[PBE] Fe6CoNi (Amm2, No. 38): net magnetic moment = 2.2 μB/atom
[rSCAN] Ti2N2O (Cmc21), -2% biaxial strain in the (100) plane: volume = 16 Å³/atom
[SevenNet-l3i5 (machine-learned potential)] Ti2NbCP2 (P3m1, No. 156) (remark: without LO-TO splitting): highest zone-center phonon frequency = 570 cm-1
[MACE-MPA-0 (machine-learned potential)] Na3AlCSe (Ima2, No. 46), -1% biaxial strain parallel to (001): energy relative to the unstrained cell = 0.755 meV/atom, mean in-plane stress, positive in tension = -0.607 GPa